{"formula": "lanthanum yttriate", "sg": "R-3", "case": "at 9 GPa", "xc": "HSE06+BSE", "remark": "doubtful", "ground-state direct-exciton binding energy [eV]": 0.701, "energy of the first bright exciton [eV]": 5.343, "n at 589 nm including e–h interaction": 2.111}
{"formula": "Cs2MnF5", "sg": "P4/mmm", "xc": "PBEsol+SOC", "remark": "not the ground state", "net magnetic moment μ [μB/atom]": 0.5}
{"formula": "CrAu5", "sg": "Cmmm", "case": "-3.6% uniaxial strain along [010], other dimensions held", "xc": "TM", "net magnetic moment μ [μB/atom]": 0.7}
{"formula": "LiCrSe2", "sg": "R-3m", "xc": "PBEsol", "remark": "doubtful", "hole effective mass (harmonic mean over directions) [m0]": 1.618}